* CsYZn2Se4 (P-3m1), (0001) surface, another cut: r2SCAN+rVV10 (remark: may be polar) E_surf 1.20 J m⁻²
* 2:1 NC:P mixed monolayer on the carbon face of cubic (3C) SiC(111) strained by +3%: PBEsol ΔE of the grafting reaction 0.488 eV per site
* Ge in FER-type silica with 3 Ge: PBE-D4 Eb(CH3CN) 69.5 kJ mol⁻¹, theoretical density 2.12 g/cm^3, pore limiting diameter 3.9 angstrom
* SrCaSeCl2 (P3m1): G0W0 from r2SCAN minimum direct band gap Eg (G0W0 on r2SCAN) 5.91 eV, r2SCAN-based G0W0 direct–fundamental gap difference 0.19 eV
* LiGaTiS4 (I-4): r²SCAN theoretical density 2.64 g/cm^3, decomposition energy (negative if stable) 125 meV per atom, cohesive energy per atom 4.19 eV per atom
* Au on 1-plane AlP on GaP(110): PBEsol work of separation 2.22 J m⁻²
* HfBr2F2 (P4/mmm): r2SCAN+rVV10 formation energy -2.74 eV per atom
* Si: silicon with 1 B added and 3 Si removed, in charge state −1, structure 33c2a7: r²SCAN E − E_start -2.57 eV
* HgSO4 (Pmn21): HSE06+D3 calculated direct band gap 3.87 eV, theoretical density 6.50 g/cm^3, decomposition energy (negative if stable) -75 meV per atom [measured: density = 6.47 g/cm³ (rhombic, 293 K)]
* O3-LiVO2, neutral point defect Va_O, O-rich limit: r2SCAN+U E_f 6.01 eV
* CaPr2Pd2 (C2/m), interstitial H: r²SCAN (remark: 4f moments left out) binding energy Eb of one inserted H atom 0.88 eV, relaxation volume of one H interstitial 2.7 Å3, change in total magnetization of the cell upon insertion of one H atom -0.93 Bohr magnetons
* CsThAu4 (R3m): r²SCAN net spin moment 0.00 μB per atom